Calculated properties

According to r2SCAN+rVV10, an MFM capacitor of tetragonal (P4mm) KNbO₃ (001) with its TiN(001) top and bottom electrodes shorted (16 cation planes thick, ending in NbO2 below and KO above, rock-salt TiN strained to fit the film, started as one domain, polarized toward the top interface, polarity named as it started) (remark: not checked against measurements; the electrode is strained by up to 6.0%; the film split into two opposed domains, so its polarization and field are only means; carriers spilled into the film in r2SCAN+rVV10, so barriers and fields reflect a pinned band edge, not the interface) has a normal component of the zero-field polarisation for the structure at the film's mid-thickness of 1.5 μC cm⁻².
According to r2SCAN meta-GGA, an O atom (bonded to 1 In and 2 Ga; to 2 In and 2 Ga without the defect; 2.63 Å from the defect) at interstitial H (charge +1; as a hydroxyl; nearest metals Ga at 2.4 Å, Zn at 2.4 Å, Zn at 2.6 Å, In at 2.6 Å and In at 2.7 Å) in amorphous multicomponent oxide with In, Ga and Zn cations in a mole ratio of 3:2:1 (remark: such values missed their lab check; a learned potential made the glass) has a ¹⁷O quadrupolar coupling constant C_Q of 5.07 MHz and an asymmetry parameter η of the electric field gradient tensor of 0.71.
According to PBEsol on r2SCAN geometries, an Sb atom dissolved interstitially in amorphous TaC (relaxed from the largest voids, mean over sites) (remark: the same calculation in r2SCAN missed its lab check; a learned potential made the glass; the glass settled further at some sites; some hops end in hardly any well; single hops understate the barrier to diffusion) has a lowest single-hop migration barrier of 2.33 eV and a solution energy at the transition state of the lowest-barrier hop (bulk Sb reference) of 3.66 eV.
At the ωB97M-V/SMD//B3LYP-D4 level, the Ge–N bond-breaking step in wet etching of surface-oxidized germanium nitride by aqueous HF with H₃O⁺ (GeF₃-NH₂ cluster) (3 further explicit waters, etchant at 1 mol/L, its parts already together, associative path) (remark: this method missed its lab check) shows an IM3 adduct electronic energy (vs. free reactants) of -176.2 kJ/mol, an electronic energy of the fourth transition state relative to the separated reactants (Ge-N breaks and H transfer) of -74.9 kJ/mol and a relative electronic energy of the product complex (separated reactants set to zero) of -195.7 kJ/mol.
At the binary-encounter-Bethe (BEB) theory on Hartree-Fock orbitals with an ωB97M-V threshold level, gaseous InMe2(nBu) (name: butyldimethylindium) (remark: this method missed its lab check) shows a total electron ionization (EI) cross-section maximum of 21.0 Å².
At the r2SCAN molecular dynamics level, the recoil ejection of SiF from the surface of Si(110), with one H on each top Si atom, then modified (H replaced by F: 7.2 per nm²) (kick along the outward normal to the group SiF as a whole, which has 3 Si-Si bonds to the surface and whose Si lies 1.33 Å below the highest atom, 1.25 nm² cell at 0 K) (remark: not checked against measurements) shows an estimated kinetic energy of outward center-of-mass motion of escaped SiF for a recoil of 8.874 eV of 0.11 eV and an estimated kinetic energy of outward center-of-mass motion of escaped SiF for a recoil of 9.362 eV of 0.64 eV.
According to HSE06 on r2SCAN geometries, W on Ge's site at the 30° Shockley partial in Ge in Fd-3m (Burgers vector 1/6⟨112⟩, line along ⟨110⟩, glide plane (111), core structure: glide set, with its core atoms paired along the line, one defect per 16.1 Å of line) (remark: not checked against measurements; an electronic state is unsure) has a lowest-formation-energy charge state in the dislocation core, E_F at midgap of 0.00 e, an equilibrium charge state q in the bulk for E_F = E_VBM + E_g/2 of 0.00 e, a charge transition level ε(0/-1) at the dislocation core, relative to the bulk VBM of 0.43 eV and an ε(0/-1) − E_VBM in the bulk of 0.74 eV.
According to r2SCAN meta-GGA, an In atom (bonded to 5 O; 3.75 Å from the defect) at interstitial H (charge +1; as a hydroxyl; nearest metals Ga at 2.4 Å, Ga at 2.5 Å, In at 2.7 Å, Ga at 2.9 Å and Ga at 3.0 Å) in amorphous multicomponent oxide with In, Ga and Zn cations in a mole ratio of 2:3:1 (remark: not checked against measurements; a learned potential made the glass; without the cell's charged background, about 0.2 eV higher per unit of positive charge; with the core hole its sign may differ) has an In 1s BE shift (initial state only) vs. mean In BE of the defect-free film of -0.17 eV and a change in the atom's initial-state In 1s binding energy on introducing the defect of 0.14 eV.
According to optB88-vdW on rev-vdW-DF2 geometries, an ordered monolayer of the carboxylic acid C11H5F17O2 (R-COOH → RCOO* + ½ H2, R = 1H,1H,2H,2H-perfluorodecyl) on clean Rh(111) (3.22 molecules per nm², 2 per cell) (remark: this kind of calculation missed its lab check; such changes were mostly too negative; noisy by about 0.05 eV) has a work function shift relative to the uncoated surface of 0.51 eV.
At the PBEsol + harmonic transition-state theory on rescaled r2SCAN geometries and vibrations level, diffusion of interstitial He in Ni₃Si (trinickel silicide) in Pm-3m (remark: not checked against measurements; most of the impurity would be trapped at vacancies, so a measured diffusivity would be lower) shows a log10 diffusivity (m²/s, T = 100 °C) of -11.7, a log10 diffusivity (m²/s, T = 400 °C) of -9.0, a log10 diffusivity (m²/s, T = 800 °C) of -7.9, an effective activation energy of diffusivity, −k_B d(ln D)/d(1/T), at 400 °C of 0.43 eV and a common logarithm of the diffusion frequency factor D₀ in m²/s at 400 °C of -5.8.
According to r2SCAN+rVV10 on rescaled rev-vdW-DF2 geometries, Rh-substituted PtSi(011) (Si-terminated, one Si → Rh, site depth 5.1 Å) (axes b < a < c) (remark: the same calculation in rev-vdW-DF2 missed its lab check on pure metals) has a formation energy of substitutional Rh on the Si site (referenced to the elemental solids) of 1.67 eV.
According to DD-RSH-CAM, a Cu interstitial defect in Zn₄SeS₃ in P-43m (an ordered alloy) (remark: a lower state may be missing; a charge may not be stable; this method missed its lab check) has a highest stable charge state of 2 e.
According to HSE06 hybrid DFT, Pt on Si's site in 3C-SiC in F-43m (3C polytype, charge +1, spin 1/2, about C1 symmetry, nucleus: Si with 4 C at 1.88 to 1.90 Å, 3.15 Å from the atom with the most spin) (remark: the isotropic part lacks core polarization) has a ²⁹Si A-tensor principal component of least magnitude of -14.8 MHz, an intermediate-magnitude principal value of the ²⁹Si hyperfine tensor of -15.0 MHz and a largest-magnitude principal component of A(²⁹Si) of -19.4 MHz.
According to ωB97X-D3(BJ), the protolytic elimination of HBr from WBr₄I + HI to form WBr₃I₂ in the gas phase has a ΔS‡ (298 K, 1 bar, doublet path, vs. separated reactants) of -158.3 J/(mol K) and a zero-point energy correction to the activation enthalpy from separated reactants (doublet pathway) of -2.9 kJ/mol.
At the harmonic transition-state theory on optB88-vdW//rev-vdW-DF2 level, the reaction Ru(cyclo[C(C(CH3)2)CHCHC(CH3)CHCH])* → Ru* + cyclo[C(C(CH3)2)CHCHC(CH3)CHCH]* on Ru(10-11) (remark: the same calculation in rev-vdW-DF2 missed its lab check on barriers; an adsorbate's ring lies on the surface, and has nearly left its metal) shows a log₁₀ of the forward rate constant k_f (s⁻¹) at 200 °C of -0.6, a log₁₀ of the forward rate constant k_f (s⁻¹) at 300 °C of 1.6 and a log₁₀ of the forward rate constant k_f (s⁻¹) at 400 °C of 3.2.
According to r2SCAN-D4//ωB97X-D3(BJ), gas-phase ligand exchange between Pt(CH₂CHCH₂)₂ and BH₃ to form PtH(CH₂CHCH₂) and BH₂CH₂CHCH₂ (remark: not checked against measurements) has a Δ_rH(298 K) of 83.3 kJ/mol.